1. ScAsTe [P4/nmm], (100) surface, 3.9 Å film: HSE12s+SOC (remark: doubtful: this k-mesh is coarse for a metal) ionization potential 5.45 eV
2. Cs2PoI6 [Fm-3m], (111) surface, 13.5 Å film: GAM ionization potential 5.72 eV
3. Li2CaAg2P2 (lithium calcium silver phosphide) [R-3m], (10-11) surface plane, 10.9 Å thin film: GAM ionization potential 3.55 eV
4. CaLaPTe (11-20) surface [R3m], 10.8 Å thin film: PBEsol ionization potential 3.82 eV
5. CaWO4 [I41/amd], (100) surface, 7.4 Å film: PBEsol ionization potential 7.59 eV
6. La2Ni2O5 (lanthanum nickel oxide) [P42/m], (110) surface plane, 9.3 Å thin film: HISS+SOC ionization potential 4.36 eV
7. rh-In2O3 (11-20) surface, 8.3 Å thin film: HISS ionization potential 8.16 eV [experiment: In2O3 (Ia-3): ionisation energy 8.15 eV]
8. CdO (cadmium oxide) [Fm-3m], (001) surface plane, 21.2 Å thin film: r2SCAN+D4 ionization potential 4.98 eV
9. HfSeH2 [R-3m], isolated sheet, 2-layer: HSE06+D3 ionization potential 5.94 eV
10. CaAuSb (calcium gold antimonide) [P63mc], (10-10) surface plane, 12.1 Å thin film: SG4 ionization potential 3.86 eV
11. CsIBr2 (10-10) surface [R-3m], 14.8 Å thin film: LDA ionization potential 6.00 eV
12. BiAlO3 (bismuth aluminum oxide) [Pnma], (100) surface plane, 8.1 Å thin film: PBEsol ionization potential 5.64 eV
13. Hf3ZrS2Se6, neutral hafnium monovacancy (site 3 of 3) in a sheet, 36-atom supercell: HSEsol (remark: doubtful) ionization potential 6.55 eV
14. MgSeO4 (100) surface [I-4], 5.4 Å thin film: r2SCAN ionization potential 8.64 eV
15. K3BiO4 (potassium bismuth oxide) [P-1], (010) surface plane, 12.3 Å thin film: PBEsol ionization potential 4.99 eV
16. Pb2SeTe (11-20) surface [R3m], 6.5 Å thin film: HSE06 ionization potential 4.93 eV
17. NaO2Cl (100) surface [C2/c], 5.8 Å thin film: HSE06 ionization potential 6.23 eV
18. HfZrSn2S8 (hafnium zirconium tin sulfide), (100)-oriented slab, ~12 Å thick, outermost S replaced by Se: r2SCAN ionization potential 5.94 eV
19. SnPtO4 (tin platinum oxide) [I41md], (110) surface plane, 9.3 Å thin film: r2SCAN ionization potential 7.01 eV
20. Cs3F2Cl (11-20) surface [P-3m1], 11.0 Å thin film: r2SCAN ionization potential 5.36 eV
21. RbCuCl3 (rubidium copper chloride) [I4/mmm], (100) surface plane, 13.6 Å thin film: PBEsol ionization potential 6.21 eV
22. SrCa2Te3 (strontium calcium telluride) [Immm], (010) surface plane, 16.1 Å thin film: HSE06 ionization potential 5.03 eV
23. ZnGa4As4S [R3m], (11-20) surface, 4.0 Å film: PBEsol ionization potential 5.30 eV
24. GaAl3As3Sb (11-20) surface [P3m1], 4.1 Å thin film: MS-PBEl ionization potential 5.59 eV
25. CaTlSCl [R3m], isolated sheet, 1 ML: r2SCAN+rVV10 (remark: doubtful) ionization potential 7.26 eV
26. Cs2SnZn2Te4 (cesium tin zinc telluride) [C2/m], (010) surface plane, 6.7 Å thin film: r2SCAN ionization potential 3.06 eV
27. CsBr (cesium bromide), (10-10)-oriented slab, ~13 Å thick, outermost Cs replaced by K: HSEsol ionization potential 6.20 eV
28. Sr2SiO4 [Fddd], (001) surface, 12.9 Å film: PBEsol ionization potential 5.85 eV
29. Hf2ZrSnS8 (hafnium zirconium tin sulfide) [C2/m], isolated sheet, 3-layer: HSE06+D3(BJ) ionization potential 7.17 eV
30. FrRuF6 (francium ruthenium fluoride) [R-3m], (11-20) surface plane, 12.2 Å thin film: HSE06 ionization potential 9.41 eV
31. Al4PAs3 (11-20) surface [P3m1], 7.9 Å thin film: PBEsol ionization potential 5.63 eV
32. CoC4N2H4Cl2, neutral nitrogen on the carbon site in a sheet, 26-atom supercell: r2SCAN (remark: doubtful) ionization potential 4.97 eV